diamond cubic Si (space group Fd-3m), interstitial H next to interstitial H, charge 0, nearly D2d symmetry, local vibrational mode: the highest of 4, mainly a stretch of H-H / r2SCAN meta-GGA / harmonic vibrational frequency 3787 cm-1 / harmonic frequency calculated in the 64-atom host supercell with one k-point 3786 cm-1 / harmonic wavenumber with deuterium substituted for both of the defect's hydrogen atoms 2679 cm-1
alpha-cristobalite SiO2 (101) surface carrying 4.9 × 10¹⁴ NH2/cm², gain peak (mostly the C-H stretch of CH2 bonded to C and N) in the infrared difference spectrum (after less before, reacting groups only, field normal to the surface, 20 cm-1 line width) of the step N-H* + Hf(NEtMe)4 → N-Hf(NEtMe)3* + HNEtMe, supercell cross-section 1.6 nm² / r2SCAN+rVV10 (remark: such values missed their lab check in r2SCAN+rVV10; one of several forms of this termination; the product may have lower forms) / harmonic frequency 2974 cm-1
monoclinic hafnia (space group P21/c, #14), C_O–H_i center, charge -1, at a 4-fold site of O, C1 symmetry, local vibrational mode: the 2nd highest of 2, a bend or wag of H across its bond to C / RPBE at r2SCAN's lattice / harmonic vibrational frequency 1068 cm-1
β-Si3N4(0001) (NH2: 6.0 nm⁻², NH: 6.0 nm⁻²), band of the antisymmetric N-H stretch of weakly hydrogen-bonded NH2 bonded to Si (2 modes per cell) at the reacting site before the step N-H* + SiMe3Cl → N-SiMe2Cl* + CH4, supercell cross-section 1.5 nm² / r2SCAN+rVV10 (remark: such values missed their lab check in r2SCAN+rVV10) / harmonic freq. (intensity-weighted avg.) 3600 cm-1 / vibrational wavenumber in the harmonic approximation with hydrogen exchanged for deuterium 2654 cm-1